Computed values

Q: What does DFT-PBEsol give for InAl6P7 (space group R3m, rhombohedral) (-2% axial strain in the [11-20] direction)?
A: The electron band mass is 0.33 m_0.

Task: estimate the HSE06+D3(BJ) result for C7H4NiO2S7 (space group C2/c, monoclinic) (at p = 4 GPa).
Answer: electron band mass 2.04 m_0

Task: estimate the DFT-r2SCAN result for K2AlH5 (space group P4/mmm).
Answer: electron band mass 0.50 m_0

Q: What does r2SCAN+rVV10 give for C6H7NO3 (space group P21/m, monoclinic) (at p = 1.5 GPa)?
A: The electron band mass is 2.57 m_0.